DFT results

Calculations on PbSe2 in I4/mcm (at 0.5 GPa) with r2SCAN yield a calculated electronic band gap of 0.0 eV.

With HSE06, we obtain for Hf3Ga in Pm-3n a calculated electronic band gap of 0.0 eV.

With r2SCAN, we obtain for BaAg2TiF8 in P2/m a calculated electronic band gap of 2.2 eV.

Calculations on FeIr7 in Fm-3m (at 15 GPa) with BEEF-vdW (remark: not the ground state) yield a calculated electronic band gap of 0.0 eV.

Calculations on Cd2ScPd2 in C2/m with LDA yield a calculated electronic band gap of 0.0 eV.

Calculations on Ba3Mg2As4 in C2/m with optB86b-vdW yield a calculated electronic band gap of 0.0 eV.

With SCAN+rVV10, we obtain for InAl2N3 in Imm2 (+1.2% biaxial strain in the (001) plane) a calculated electronic band gap of 2.2 eV.

Calculations on ordered MgSe0.5Te0.5 in P3m1 with HSE06 yield a calculated electronic band gap of 2.6 eV.

In experiments on unstrained GeBi2Te4 (R-3m), the band gap is 0.18 eV. Calculations on GeBi2Te4 in R-3m (-1.2% uniaxial strain along [1-100]) with HSE06 yield a calculated electronic band gap of 1.0 eV.

With WC, we obtain for Ti2PtIn in P4/mmm a calculated electronic band gap of 0.0 eV.

With HSE06, we obtain for InGe2Te3 in P-3m1 (on the lattice of InSn2Te3) a calculated electronic band gap of 0.0 eV.

Calculations on LaYSiSe in R3m (on the lattice of LaYGeSe) with HSE06 yield a calculated electronic band gap of 0.0 eV.